With CCSD(T)//ωB97X-D3(BJ), we obtain for gaseous CCl2I (name: dichloroiodomethyl radical) an IE_ad of 7.81 eV.
With transition-state theory with Eckart tunneling on PBE0-D3(BJ)//ωB97X-D3(BJ), we obtain for the gas-phase reaction HfCpCl3 + Si(OH)(OSiH3)3 → Hf(OSi(OSiH3)3)Cl3 + CpH (second reactant: a molecular model of a lone silanol; surface modeled: silica) (remark: not checked against measurements; another of the model's groups binds in the highest saddle, which may lie too low) a base-10 logarithm of the limiting high-pressure rate constant k_∞ in cm³ molecule⁻¹ s⁻¹ at 100 °C of -24.5, a base-10 logarithm of the limiting high-pressure rate constant k_∞ in cm³ molecule⁻¹ s⁻¹ at 200 °C of -23.3, a base-10 logarithm of the limiting high-pressure rate constant k_∞ in cm³ molecule⁻¹ s⁻¹ at 300 °C of -22.5 and a base-10 logarithm of the limiting high-pressure rate constant k_∞ in cm³ molecule⁻¹ s⁻¹ at 400 °C of -21.8.
With LAK + Boltzmann transport with a constant mean free path, we obtain for cubic CaNiH3 (Pm-3m) (r2SCAN-optimized geometry) (remark: the same calculation in r2SCAN missed its lab check) a weak-field ordinary Hall coefficient at 295 K of 1.58 ×10⁻¹⁰ m³/C.
Calculations on OH on an outer site of N in free-standing monolayer MoSi2N4 with dielectric-dependent range-separated hybrid r²SCAN yield an equilibrium charge state at midgap of 0.00 e, a largest stable q (signed) of 1 e and a most negative thermodynamically stable charge of 0.00 e.
Calculations on gaseous GaCl2(OH)⁺ (doublet, cation of: dichloro(hydroxo)gallium) with ωB97X-D3(BJ) yield a minimum center–ligand bond length r(Ga–Cl) of 2.037 Å, a center-to-ligand d_max(Ga–Cl) of 2.119 Å, a Ga–O distance of 1.878 Å, a bond angle ∠(Cl–Ga–Cl) of 148 °, a narrowest Cl–Ga–O angle of 78 ° and a widest Cl–Ga–O angle of 133 °.
With rev-vdW-DF2//PBE0-D3(BJ), we obtain for the gas-phase reaction Co(Me-amd)2 → CoH(Me-amd) + CH3NC(CH3)NCH2 (Me-amd: N,N'-dimethylacetamidinate) (remark: not checked against measurements; a ground state's spin is unsure) a heat of reaction, ΔH, at 298 K of 251.2 kJ/mol.
Calculations on the reaction N-H* + Hf(NMe2)4 → N-Hf(NMe2)3* + HNMe2 (Hf(NMe2)4 = tetrakis(dimethylamido)hafnium) at a full inhibitor layer of butylamine (bound by BuNH2 → C4H11N*; 1.7 per nm²) on amorphous Si3N4 with 4.3 NH2 and 4.3 NH per nm² (1.16 nm² cell, gas at 10 Pa) with transition-state theory on ωB97M-V//r²SCAN+rVV10 (remark: not checked against measurements; its edge-sharing tetrahedra may be unusually reactive; one patch of a glass that a learned potential made; the reference layer relaxed to a lower form; the slab has a lower form; with estimated vibrations) yield an Arrhenius parameter E_a for the rate constant from the adsorbed state at 250 °C of 0.49 eV, a base-10 logarithm of the unimolecular rate constant from the adsorbed state in s⁻¹ at 250 °C of 8.4, a log10 k_r (reverse reaction, k_r in s⁻¹) at 250 °C of 5.6 and a base-10 logarithm of the reactive sticking coefficient, 250 °C of -2.1.
Calculations on ZrO2 in the tetragonal P42/nmc phase with 6.25% lutetium and 6.25% tantalum substitution on the cation sublattice (fully relaxed Zr28Lu2Ta2O64 supercell, one special quasi-random structure) with r²SCAN+rVV10 (remark: this method missed its lab check) yield a mean strain-clamped static permittivity, electronic plus ionic of 51.2, an ε_min^S (static, smallest principal value) of 20.0, an intermediate principal static dielectric constant (strain-clamped) of 58.2 and a maximum principal value of the clamped static dielectric tensor (constant strain) of 75.4.